Computed values

trigonal CaLaPd2Cu2 [P-3m1]
functional: DFT-r2SCAN
shear modulus: 23.7 GPa
Young's modulus: 63.9 GPa
Poisson ratio: 0.35
density: 6.89 g/cm³
hydrostatic bulk modulus: 65.3 GPa
universal anisotropy index: 0.47

rhombohedral CsGdSe2 [R-3m], 155Gd Mössbauer spectroscopy
functional: r2SCAN+rVV10
isomer shift against a source in SmPd3 (Gd): 0.53 mm/s
quadrupole coupling (Gd): 1.57 mm/s
field gradient Vzz (Gd): 3.56 ×10²¹ V/m²
field gradient's asymmetry (Gd): 0.01

Heusler Ru2TiAl [Fm-3m]
functional: DFT-r2SCAN
states at the Fermi level: 0.88 per eV per atom

VW3Mo2 [Cmmm]
functional: DFT-r2SCAN
bulk modulus: 284 GPa